First-principles data

## wurtzite-derived cadmium tin nitride
r2SCAN+rVV10 results
density: 6.95 g/cm³
energy above competing phases: 75 meV/atom
cohesive energy: 3.52 eV/atom

## VB (vanadium monoboride) [Pnma, No. 62], nonmagnetic calculation
r²SCAN results
density: 5.70 g/cm³
cohesive energy: 6.34 eV/atom
states at Fermi level: 0.239 per eV per atom
expt.: VB (Cmcm): density = 5.6 g/cm³

## Ta4Sb7Se17 [P3, No. 143]
r2SCAN+D4 results
density: 6.66 g/cm³
states at Fermi level: 0.506 per eV per atom

## Cd16Te [P3], no spin
r2SCAN+rVV10 results
density: 7.90 g/cm³
cohesive energy: 1.40 eV/atom
states at Fermi level: 0.227 per eV per atom

## AlB2-type ThAl2
r²SCAN results
density: 6.75 g/cm³
cohesive energy: 4.88 eV/atom
states at Fermi level: 0.15 per eV per atom
expt.: density = 6.822 g/cm³ (X-ray density)

## CaSn2Te4 [R-3m, No. 166]
r2SCAN+rVV10 results
density: 5.83 g/cm³
cohesive energy: 3.37 eV/atom
states at Fermi level: 0.624 per eV per atom

## ReTc3O [P-3m1, No. 164]
r²SCAN results
density: 12.20 g/cm³
energy above competing phases: 23 meV/atom
cohesive energy: 6.31 eV/atom
states at Fermi level: 0.58 per eV per atom

## Lu5GaTe4 [C2/m]
r2SCAN+rVV10 results
density: 9.07 g/cm³
energy above competing phases: 5 meV/atom
cohesive energy: 4.85 eV/atom
states at Fermi level: 0.31 per eV per atom

## V8O15 [P-1, No. 2]
r²SCAN results
density: 4.71 g/cm³
energy above competing phases: 1 meV/atom
cohesive energy: 6.13 eV/atom
states at Fermi level: 0.27 per eV per atom

## MgAlSiN3 [Cc, No. 9]
r²SCAN results
density: 3.19 g/cm³
energy above competing phases: 1 meV/atom
cohesive energy: 5.51 eV/atom

## BaCe4O6 [Cmcm, No. 63]
PBEsol results
density: 7.57 g/cm³
energy above competing phases: 46 meV/atom
states at Fermi level: 0.96 per eV per atom

## CsRbAg2PdTe3 [P21/m, No. 11]
r2SCAN+rVV10 results
density: 6.17 g/cm³
energy above competing phases: 64 meV/atom
cohesive energy: 3.11 eV/atom
states at Fermi level: 0.33 per eV per atom

## K8Ba8Nb8PoS31 [Pm, No. 6]
HSEsol results
density: 3.50 g/cm³
energy above competing phases: 22 meV/atom

## Pr3Sm2Ge3 [P4/m, No. 83]
r²SCAN results
density: 7.11 g/cm³
energy above competing phases: 50 meV/atom
states at Fermi level: 0.72 per eV per atom

## Sr3Pd2 [P63/mmc, No. 194]
r²SCAN results
density: 4.94 g/cm³
cohesive energy: 3.20 eV/atom
states at Fermi level: 0.272 per eV per atom

## Mg2SeS [Pmmn, No. 59]
r²SCAN results
density: 3.49 g/cm³
energy above competing phases: 39 meV/atom
cohesive energy: 3.76 eV/atom

## Ti2BC [Pmma, No. 51]
r²SCAN results
density: 4.64 g/cm³
energy above competing phases: 49 meV/atom
cohesive energy: 6.73 eV/atom
states at Fermi level: 0.37 per eV per atom

## OII-hafnium dioxide
r²SCAN results
density: 11.76 g/cm³
energy above competing phases: 116 meV/atom
cohesive energy: 7.70 eV/atom
expt.: HfO2 (phase not stated): cohesive energy = 7.98 eV per atom (atomization enthalpy at 298 K, from measured heats, thermochemical cycle); HfO2 (tetragonal, P42/nmc): density = 10 g/cm³

## Pt3In5 [I4/mmm, No. 139]
r²SCAN results
density: 11.55 g/cm³
energy above competing phases: 45 meV/atom
cohesive energy: 4.20 eV/atom
states at Fermi level: 0.35 per eV per atom

## Bi3GaO6 [Cmc21]
r²SCAN results
density: 8.56 g/cm³
energy above competing phases: 58 meV/atom
cohesive energy: 4.11 eV/atom

## Hf3NbGaGe7 [Imm2]
r²SCAN results
density: 9.61 g/cm³
energy above competing phases: 29 meV/atom
cohesive energy: 5.07 eV/atom
states at Fermi level: 0.22 per eV per atom

## Rb3La4BiTiTa4O21 [P21/m]
PBEsol results
density: 6.36 g/cm³
energy above competing phases: 58 meV/atom

## Zr6Ni7Sn6 [P-4m2, No. 115]
r²SCAN results
density: 7.98 g/cm³
energy above competing phases: 35 meV/atom
cohesive energy: 5.22 eV/atom
states at Fermi level: 0.23 per eV per atom

## Tl23Hg(P2O7)6 [P1, No. 1]
r²SCAN results
density: 7.41 g/cm³
energy above competing phases: 20 meV/atom
cohesive energy: 4.44 eV/atom